We ran r2SCAN on Cl diffusion along the Σ13 (320)[001] symmetric tilt grain boundary in fcc Cu (remark: this method missed its lab check) and found that its relative energy of substitutional Cl, referenced to the most stable Cl state there is 0.29 eV, its energy of substitutional Cl paired with an Cu-site vacancy, relative to the lowest-energy Cl state there is 0.00 eV and its ΔE of the Cl interstitial or interstitialcy vs. the most stable Cl configuration there is 0.50 eV.